Calculated properties

[DFT-PBEsol] InGa₃As₃Bi [Amm2]: lowest optical phonon at the zone centre (negative if imaginary) = 29.99 cm⁻¹
[MACE-MPA-0 (machine-learned potential)] Au2Ga [P63/mmc]: lowest optical phonon at the zone centre (negative if imaginary) = 21.00 cm⁻¹
[DFT (LDA)] LiGa₃ [Pm3̄m], biaxially strained by -2.4% in the (111) plane, cell otherwise fixed: lowest optical phonon at the zone centre (negative if imaginary) = 101.5 cm⁻¹
[SevenNet-l3i5 (machine-learned potential)] RhLi [P6̄m2], biaxially strained by -3% in the (0001) plane, cell otherwise fixed: lowest optical phonon at the zone centre (negative if imaginary) = 109.8 cm⁻¹
[DFT (r2SCAN)] WO₃ [Pm3̄m], -2.4% uniaxial strain parallel to [111]: lowest optical phonon at the zone centre (negative if imaginary) = -278.1 cm⁻¹
[GFN1-xTB (tight binding)] alpha-PbO2-type TiO₂, -0.8% uniaxial strain parallel to [001]: lowest optical phonon at the zone centre (negative if imaginary) = 140.9 cm⁻¹
[DFT-PBEsol] tetragonal NbKO₃, +1.6% uniaxial strain parallel to [100]: lowest optical phonon at the zone centre (negative if imaginary) = -221.0 cm⁻¹, mean electronic relative permittivity = 5.926, long-wavelength refractive index (mean over directions) = 2.434; vs measured: unstrained NbKO3 (Amm2): electronic permittivity = 4.69, refractive index = 2.3
[Tersoff (force field)] ordered Ge₀.₈₇₅Si₀.₁₂₅ [Amm2], strained +4.5% in shear between [001] and [100]: lowest optical phonon at the zone centre (negative if imaginary) = 107.3 cm⁻¹
[r2SCAN+rVV10] CaSe₂ [I4/mmm], +2% uniaxial strain parallel to [001]: lowest optical phonon at the zone centre (negative if imaginary) = 36.95 cm⁻¹
[WC] TaZrSi2 [R-3m], +2% biaxial strain in the (0001) plane: lowest optical phonon at the zone centre (negative if imaginary) = 147.8 cm⁻¹
[MACE-MPA-0 (machine-learned potential)] Al₁₀Ni₃PtRh [Pm]: lowest optical phonon at the zone centre (negative if imaginary) = 37.08 cm⁻¹
[PET-OMAD-S (machine-learned potential)] WZrN [P4/nmm]: lowest optical phonon at the zone centre (negative if imaginary) = 55.28 cm⁻¹
[LAK] antifluorite Rb₂S: lowest optical phonon at the zone centre (negative if imaginary) = 84.16 cm⁻¹
[DFT-PBE] Cu₂Ni [Fm3̄m]: lowest optical phonon at the zone centre (negative if imaginary) = 174.1 cm⁻¹
[PET-OMat-S (machine-learned potential)] AgCoMn₂Sb₂ [R3m]: lowest optical phonon at the zone centre (negative if imaginary) = 70.55 cm⁻¹
[SevenNet-0 (machine-learned potential)] PbZrBa₂O₆ [P4/mmm]: lowest optical phonon at the zone centre (negative if imaginary) = -71.61 cm⁻¹
[PET-OMat-S (machine-learned potential)] FeNb₄S₈ [F4̄3m]: lowest optical phonon at the zone centre (negative if imaginary) = 33.30 cm⁻¹
[MACE-MPA-0 (machine-learned potential)] In₂BP₃ [P3m1]: lowest optical phonon at the zone centre (negative if imaginary) = 33.39 cm⁻¹
[PET-MAD-S 1.6 (machine-learned potential)] BiSrO₂Cl [Cmcm]: lowest optical phonon at the zone centre (negative if imaginary) = 80.32 cm⁻¹
[MACE-MPA-0 (machine-learned potential)] Ta2AuPd [Pmmm]: lowest optical phonon at the zone centre (negative if imaginary) = 81.04 cm⁻¹
[DFT-PBE] WTi [Cmmm]: lowest optical phonon at the zone centre (negative if imaginary) = 145.6 cm⁻¹
[PET-OMat-S (machine-learned potential)] Cu₂O [Pn3̄m], strained +4.5% in shear between [001] and [110]: lowest optical phonon at the zone centre (negative if imaginary) = 53.29 cm⁻¹
[EAM (force field)] FeCo3PtNi3 [P-4m2]: lowest optical phonon at the zone centre (negative if imaginary) = 115.5 cm⁻¹
[DFT (r2SCAN)] atokite (SnPd₃): lowest optical phonon at the zone centre (negative if imaginary) = 106.5 cm⁻¹
[DFT (LDA)] ordered InSe₀.₅S₀.₅, isolated sheet: lowest optical phonon at the zone centre (negative if imaginary) = 43.58 cm⁻¹
[PET-OMat-S (machine-learned potential)] ordered Hf₀.₅Zr₀.₅O₂ [P4̄m2], under 2 GPa: lowest optical phonon at the zone centre (negative if imaginary) = 84.06 cm⁻¹
[DFT-PBEsol] MoTa₂ [Fmmm]: lowest optical phonon at the zone centre (negative if imaginary) = 103.5 cm⁻¹
[DFT-PBE] tetragonal perovskite TiPbO₃, -0.75% uniaxial strain parallel to [110]: lowest optical phonon at the zone centre (negative if imaginary) = 93.83 cm⁻¹, mean electronic relative permittivity = 6.133, long-wavelength refractive index (mean over directions) = 2.477; vs measured: unstrained TiPbO3 (P4mm): electronic permittivity = 7 (300 K); unstrained TiPbO3 (tetragonal, P4mm): refractive index = 2.75 (at 589 nm)
[DFT (LDA)] NiAs-type NiTe [P63/mmc], -3% uniaxial strain along [0001]: lowest optical phonon at the zone centre (negative if imaginary) = 95.62 cm⁻¹
[DFT (LDA)] MoSSe [P6₃mc], biaxially strained by +2.4% in the (0001) plane: lowest optical phonon at the zone centre (negative if imaginary) = 29.15 cm⁻¹
[MACE-MPA-0 (machine-learned potential)] InMo₂Zr₂Te₈ [Imm2]: lowest optical phonon at the zone centre (negative if imaginary) = 39.76 cm⁻¹
[PET-OMat-S (machine-learned potential)] SnLiKN₂ [P4̄m2], biaxially strained by +1% in the (100) plane: lowest optical phonon at the zone centre (negative if imaginary) = 82.97 cm⁻¹